Simulation summary

| Crystal | Symmetry | Case | Functional | Remark | Result |
|---|---|---|---|---|---|
| ZnInGaO4 | R3m | vacancy on O's site, ordered model, (3 Ga + 1 Zn)-coordinated O site, neutral, 1e20 defects/cm³ | PBEsol (partly with r²SCAN force constants) + T-matrix and Boltzmann transport | the same calculation in r2SCAN missed its lab check; the real, disordered material conducts heat much less well; a lower structure may have been missed; this charge state may not be the stable one | lattice thermal conductivity at 300 K (along c) 15.5 W/(m K) |
| α-cristobalite SiO2(101) surface with 4.9 single silanol groups per nm² | - | band of the symmetric Si-O stretch of O bonded to C and Si (mixed with the skeletal bend at Si bonded to C and three O; one mode per cell) at the reacting site after the step O-H* + SiPh(OMe)3 → O-SiPh(OMe)2* + MeOH, cell area 1.6 nm² | r²SCAN+rVV10 | the product may have lower forms | mean length of the stretching bonds 1.638 Å; Cartesian force constant between the bond's two atoms (along the bond) 23.8 eV/Å²; share of the named motion in the band 33 % |